Calculated properties

Calculations on a slab model of the (010) surface of FePRe (ca. 8 Å thick) with hybrid DFT (HSE06) yield a magnetic moment of 0.66 μB/atom.

With SevenNet-l3i5 (machine-learned potential), we obtain for TlCuF3 [I4/mcm] (remark: without LO-TO splitting) a highest-frequency Γ mode without LO–TO splitting of 427 1/cm.

With DFT-PBEsol, we obtain for a two-dimensional (2D) nanosheet of BrCrSe an electron affinity (EA) of 5.45 eV.

With DFT (r2SCAN), we obtain for a neutral vacancy on the Te sublattice (site 1 of 4) in CdSeTeZn [P1, no. 1] (32-atom cell, μi = μi(pure element)) a formation energy E_f of 3.01 eV.

With vdW-DF3-opt2, we obtain for ZrPdAs [P31m] a N(E) within ~0.4 eV of EF of 0.599 states/eV per atom.

With DFT-PBEsol, we obtain for Ni₇Ti₅ [P3̄m1, no. 164] an E_f of -0.38 eV atom⁻¹.

Calculations on Sc4IrCu2In [R-3m] with PET-OMat-S (machine-learned potential) yield an E_f of -0.53 eV atom⁻¹.

With HISS, we obtain for the (110) Ag₂GeIn₂O₆ surface [C2/m, no. 12] (9.4 Å thick film) a valence band maximum below the vacuum level of 6.02 eV.

Calculations on the (100) F₃HMgRb₂ surface [Immm, no. 71] (10.1 Å thick film) with r2SCAN+rVV10 yield an electron affinity (EA) of 0.44 eV.

Calculations on the (11-20) surface of delafossite ScCuO2 [R-3m] (6.4 Å film) with HISS yield a valence band maximum below the vacuum level of 5.54 eV.

With DFT (LDA), we obtain for a Ga-for-Hg substitution in Cu₂HgI₄ [P4̄2m, no. 111] (site fraction 1/4) (remark: doubtful) a total magnetic moment per cell of 0.472 μ_B and a largest on-site spin moment of 0.127 μ_B.

With HISS, we obtain for an O-for-F substitution in ordered Sr₀.₅Ca₀.₅F [R3̄m, no. 166] (x_O = 6.25%) (remark: doubtful: the average over energy may be far from the value at the Fermi level itself, and can even change the other way) a N(E) within ~0.4 eV of EF of 0.204 states/eV per atom.

Calculations on a neutral Y-on-Ru antisite in RuSiY [P4/nmm, no. 129] (cell size N_atoms = 24) with HISS yield a N(E) within ~0.4 eV of EF of 0.417 states/eV per atom.

With hybrid DFT (HSE06), we obtain for a neutral Pt-on-Pd antisite (site 1 of 2) in CrPd₆Pt [P4/mmm, no. 123] (32-atom cell, μi = μi(pure element)) (remark: doubtful: it includes the strain energy of another functional's geometry) a formation energy E_f of -0.18 eV.

With DFT-PBEsol, we obtain for the (100) ordered Mg₀.₂Cd₀.₈O surface [I4̄, no. 82] (11.8 Å thick film) an average nearest-neighbor distance of 2.052 angstrom, a slab thickness between the outermost nuclei of 10.88 angstrom and a minimum nearest-neighbour distance of 1.934 angstrom.

Calculations on a neutral vacancy on the N sublattice in pyrite-type N₂Sn (Sn-rich case, periodic cell with 24 atoms) with rVV10 (remark: doubtful: it includes the strain energy of another functional's geometry) yield a formation energy E_f of 1.33 eV.

With DFT (LDA), we obtain for a Ge-for-Nb substitution in 2H-NbS₂ (site fraction 1/8) (remark: doubtful: it includes the strain energy of another functional's geometry) a substitution energy E_sub of 4.44 eV.

Calculations on YIr3AlB [P63/mmc] with DFT (LDA) (remark: doubtful: it includes the strain energy of another functional's geometry) yield an E_f of -0.53 eV atom⁻¹.

Calculations on Al substituting for C (site 3 of 4) in AgC4NH3I [P-1] (1 in 16) with HSE06+D3(BJ) (remark: doubtful: it includes the strain energy of another functional's geometry) yield a substitution energy E_sub of 2.00 eV.

Calculations on Sb substituting for Zn in BeZnS2 [Pna21] (1 in 8) with r2SCAN+D3(BJ) yield a total magnetic moment per cell of 1 μ_B and a largest on-site spin moment of 0.327 μ_B.

With vdW-DF-C09, we obtain for an Al-for-Ga substitution (site 2 of 2) in Ga₃Sc₅ [C2/m, no. 12] (site fraction 1/12) a N(E) within ~0.4 eV of EF of 0.975 states/eV per atom.

With r2SCAN+rVV10, we obtain for a two-dimensional (2D) nanosheet of BaFSbSe₂ [P2₁/c, no. 14] (1L nanosheet) (remark: doubtful: it includes the strain energy of another functional's geometry) an E_f of -1.91 eV atom⁻¹.

With MACE-MPA-0 (machine-learned potential), we obtain for the (101) Au₄PtSc₅ surface [P4/mmm, no. 123] (9.9 Å thick film) a surface energy per unit area of 1.24 J m-2.

With MACE-MPA-0 (machine-learned potential), we obtain for a Ge-for-O substitution (next to 1 Sn) in Ruddlesden-Popper Ba₂O₄Sn (site fraction 1/20) a substitution energy E_sub of 6.45 eV.